DFT results

We ran LDA on ordered AlSb₀.₇₅As₀.₂₅ (space group P4̄3m) and found that its Vickers hardness (empirical model) is 4.923 GPa, its isotropic aggregate V_P is 4.950 km/s, its transverse wave speed c_T in a polycrystalline solid is 2.773 km/s and its elastic-constant Debye temperature T_D is 306.9 K.
We ran PET-OMAD-S (machine-learned potential) on alpha-Sn (space group Fd-3m) and found that its Vickers hardness (empirical model) is 2.787 GPa, its isotropic aggregate V_P is 3.424 km/s, its transverse wave speed c_T in a polycrystalline solid is 1.805 km/s and its elastic-constant Debye temperature T_D is 184.0 K. Experiment gives it a Debye temperature of 210 K (gray, calorimetric, low-temperature limit). Experiment gives Sn (I41/amd) a Knoop hardness of 7.2 kgf/mm², or 0.0706 GPa (polycrystal, 25 g load) and a transverse speed of sound of 1.7 km/s (isotropic). Experiment gives Sn (phase not stated) a longitudinal speed of sound of 3.32 km/s (plate (bulk) velocity).